Eu2GeS4 [P21]; DFT-r2SCAN; gap slope with pressure: -49.9 meV/GPa; computed gap slope with log volume: 1.86 eV; computed least direct gap slope with log volume: 1.86 eV; log moment slope with log volume: 0.01; hydrostatic bulk modulus: 37.2 GPa
tetragonal vanadium antimonate (VSbO₄) [I4₁md]; DFT-r2SCAN; gap slope with pressure: 13.9 meV/GPa; computed gap slope with log volume: -3.00 eV; computed least direct gap slope with log volume: 0.81 eV; log moment slope with log volume: 0.14; hydrostatic bulk modulus: 217 GPa
monoclinic GeNb₂O₆ [Cc]; DFT-r2SCAN; gap slope with pressure: -3.9 meV/GPa; computed gap slope with log volume: 0.42 eV; computed least direct gap slope with log volume: 0.18 eV; hydrostatic bulk modulus: 109 GPa
triclinic CuC₃H₆S₃I [P1̄]; r2SCAN+rVV10; gap slope with pressure: -44.2 meV/GPa; computed gap slope with log volume: 0.62 eV; computed least direct gap slope with log volume: 0.99 eV; hydrostatic bulk modulus: 14.0 GPa
rhombohedral potassium hexafluoroiridate(V) (KIrF₆) [R3̄]; DFT-r2SCAN; gap slope with pressure: -12.6 meV/GPa; computed gap slope with log volume: 0.25 eV; computed least direct gap slope with log volume: 0.23 eV; log moment slope with log volume: 0.03; hydrostatic bulk modulus: 20.0 GPa
monoclinic Mo₂OF₈ [C2/m]; r2SCAN+U+rVV10; gap slope with pressure: 0.6 meV/GPa; computed gap slope with log volume: -0.01 eV; computed least direct gap slope with log volume: -0.07 eV; log moment slope with log volume: 0.03; hydrostatic bulk modulus: 14.6 GPa
monoclinic TiMn₃Ca₂Sr₂O₁₂ [Pm]; r2SCAN+U; gap slope with pressure: 26.3 meV/GPa; computed gap slope with log volume: -4.93 eV; computed least direct gap slope with log volume: -4.92 eV; log moment slope with log volume: 0.53; hydrostatic bulk modulus: 187 GPa
InAlTe3 [Cc]; r2SCAN+rVV10; gap slope with pressure: 16.4 meV/GPa; computed gap slope with log volume: -0.43 eV; computed least direct gap slope with log volume: -2.01 eV; hydrostatic bulk modulus: 25.9 GPa
Mg6NiFeO8 [Pmmm]; r2SCAN+U; gap slope with pressure: 2.4 meV/GPa; computed gap slope with log volume: -0.42 eV; log moment slope with log volume: 0.10; hydrostatic bulk modulus: 173 GPa
CuAlTeSe [I212121]; DFT-r2SCAN; gap slope with pressure: 30.7 meV/GPa; computed gap slope with log volume: -1.91 eV; computed least direct gap slope with log volume: -1.91 eV; hydrostatic bulk modulus: 62.1 GPa
Sr3MgGeN4 [Pnna]; DFT-r2SCAN; gap slope with pressure: 55.5 meV/GPa; computed gap slope with log volume: -4.41 eV; computed least direct gap slope with log volume: -4.41 eV; hydrostatic bulk modulus: 79.6 GPa
monoclinic potassium tetrafluoromanganate(III) (KMnF₄) [P2₁/c]; r2SCAN+U; gap slope with pressure: -81.1 meV/GPa; computed gap slope with log volume: 3.38 eV; computed least direct gap slope with log volume: 3.28 eV; log moment slope with log volume: 0.04; hydrostatic bulk modulus: 41.7 GPa
Pr(OH)3 [P63/m]; DFT-r2SCAN (remark: 4f levels left out); gap slope with pressure: 44.7 meV/GPa; computed gap slope with log volume: -3.02 eV; computed least direct gap slope with log volume: -3.02 eV; hydrostatic bulk modulus: 67.5 GPa
BiCO3 [R-3m]; r2SCAN+rVV10; gap slope with pressure: -38.1 meV/GPa; computed gap slope with log volume: 1.70 eV; computed least direct gap slope with log volume: 1.40 eV; hydrostatic bulk modulus: 44.7 GPa
cubic RuNdBa₂O₆ [Fm3̄m]; DFT-r2SCAN (remark: 4f levels left out; 4f moments left out); gap slope with pressure: -9.3 meV/GPa; computed gap slope with log volume: 1.32 eV; computed least direct gap slope with log volume: 1.15 eV; log moment slope with log volume: 0.15; hydrostatic bulk modulus: 142 GPa
rhombohedral VMgO₂ [R3̄m]; r2SCAN+U; gap slope with pressure: 34.2 meV/GPa; computed gap slope with log volume: -5.97 eV; computed least direct gap slope with log volume: -6.40 eV; log moment slope with log volume: 0.30; hydrostatic bulk modulus: 174 GPa